Simulation summary

SiH₂-Si bond cleavage on model Si(100) (edge of a Si10 cage, H caps, etchant: HF₂⁻, solvent: water), 3 further explicit waters, etchant at 1 mol/L, associative path
functional: ωB97M-V/SMD//B3LYP-D4
remark: this method missed its lab check; rough, as its top isn't a saddle; B3LYP-D4 and ωB97M-V disagree, so the saddle may be misplaced
activation free energy at 25 °C (largest rise from the reactants or any earlier minimum): 92.2 kJ mol⁻¹
base-10 logarithm of the per-bond Eyring rate in s⁻¹ at 25 °C and an etchant concentration of 1 mol L⁻¹: -3.4
common logarithm of the per-bond second-order rate constant k2 in L mol⁻¹ s⁻¹ (Eyring theory, 25 °C, infinite dilution): -3.4

diamond cubic Si [Fd-3m], interstitial Mg, charge +2, Td symmetry, atom: the defect's Mg, with 10 Si as neighbours
functional: PBEsol at r2SCAN's lattice
Einstein wavenumber ν̃_E in the stiffest direction with the remaining atoms held fixed (supercell of 64 sites, one k-point): 311 1/cm

pristine Mo(110), trimethylindium adsorbed on a full inhibitor layer of (dimethylamino)trimethylsilane (bound by SiMe3(NMe2) → SiC5H14N* + ½ H2; 2.0 per nm²), less one molecule per cell,, 1.54 nm² cell
functional: transition-state theory on rev-vdW-DF2//r2SCAN+rVV10
remark: not checked against measurements; with estimated vibrations
Arrhenius activation energy of molecular desorption at 250 °C: 0.47 eV
decadic logarithm of the molecular desorption rate constant in s⁻¹ at 150 °C: 10.7
decadic logarithm of the molecular desorption rate constant in s⁻¹ at 250 °C: 11.8
decadic logarithm of the molecular desorption rate constant in s⁻¹ at 350 °C: 12.5

bare monoclinic HfO2(-111), reaction Hf* + NbF5(g) → [1 Nb in Hf's place, with 1 F adsorbed]* + HfF4(g) at a top Hf atom (originally bonded to 6 O), 1.31 nm² cell
functional: RPBE//r2SCAN+rVV10
remark: not checked against measurements
reaction energy of the conversion: -0.60 eV